bare RuO2(110), ordered monolayer of the amine C4H11N (R-NH2 → RNH2*, R = butyl), 5.1 molecules per nm², 2 per cell | rev-vdW-DF2 (remark: this kind of calculation missed its lab check; r2SCAN+rVV10's magnetism here may be an artefact; such tilts were far too large; without spin, though the layer may be magnetic) | average tail tilt angle from the surface normal 17.5 deg